Compound	Space group	Method	Formation energy [eV per atom]	observed
KBaMnUO6	P4/nmm	r2SCAN meta-GGA	-2.9	-
TlCdB5O10	P21/c	r2SCAN meta-GGA	-2.2	-
Ba2Al9	Cmcm	r2SCAN meta-GGA	-0.2	-
gallium orthoarsenate (GaAsO4)	P21/c	r²SCAN+rVV10	-1.7	GaAsO4 (P3121): formation enthalpy = -240.6 kcal/mol (298 K)
YbPtInGa	Pnma	r2SCAN meta-GGA	-0.9	-
K3Sr16Sm5As2S22	C2/m	r²SCAN+rVV10	-2.3	-
Pt4AlGe3	Pmn21	OFR2	-0.6	-
YCuO3	C2	r²SCAN+U	-2.2	-